Computed values

| formula | symmetry | system | theory | remark | result | experiment |
|---|---|---|---|---|---|---|
| ScRbTe₂ | P6₃/mmc | (112̄0) face, film thickness 4.3 Å | r2SCAN+D3(BJ) | - | γ_surf 0.3 J/m² | - |
| AlMoTiN | P3̄m1 | - | PBEsol+DMFT | - | maximum dynamically screened moment of a d shell in the paramagnetic state 0.174 μB; instantaneous d-shell moment (maximum over sites) 1.774 μB | - |
| Pd₄YSr₃ | Cm | - | MS0 | doubtful: it includes the strain energy of another functional's geometry | YPd–SrPd mixing energy (Cmcm endmembers as reference) 36.79 meV/atom | - |
| VCo6Ge | P4/mmm | neutral Co-on-V antisite, 32-atom cell | r²SCAN | doubtful | DOS within ~0.4 eV of EF 0.829 states/eV per atom; near-EF spin polarization -51.11 %; total magnetization of the cell 36.37 μB; largest local spin magnetic moment μ_spin 1.972 μB | - |
| AlTl₂NaF₆ | Fm3̄m | (110) face, film thickness 8.8 Å | HSEsol+SOC | doubtful: it includes the strain energy of another functional's geometry | γ_surf 0.3 J/m² | - |
| niobium disulfide (NbS₂) | P6̄m2 | - | vdW-DF-C09 | - | E_f -1.4 eV per atom | NbS2 (phase not stated): formation enthalpy = -356 kJ/mol (298.15 K) |
| Ga₂PBi | I4̄2d | (110) face, film thickness 8.3 Å | WC | - | VBM depth below vacuum 4.6 eV | - |
| AlCuRhTi | F4̄3m | Al_Ti (q = 0), 32-atom host supercell | r²SCAN | - | mean outward relaxation of the nearest neighbours around the defect -0.034 Å; max. displacement of host atoms 0.081 Å | - |
| PtSSe | R-3m | - | rVV10 | doubtful: the average over energy may be far from the value at the Fermi level itself, and can even change the other way | DOS within ~0.4 eV of EF 0.168 states/eV per atom | - |
| MoNbTaP₃ | Amm2 | (010) face, film thickness 6.5 Å | HSE | doubtful: it includes the strain energy of another functional's geometry | γ_surf 2.5 J/m² | - |
| Ge₂Si | Cmc2₁ | (100) face, H-passivated thin film, t = 11.8 Å | DFT-LDA | - | electron affinity (EA) 3.4 eV | - |
| Ag₅Pt₄ | I4/mmm | - | GGA-PBEsol | - | DOS within ~0.2 eV of EF 0.650 states/eV per atom; GH 49.77 GPa; E_Hill 136.4 GPa; elastic modulus C11 250.3 GPa; elastic modulus C12 118.1 GPa; elastic modulus C13 157.3 GPa | - |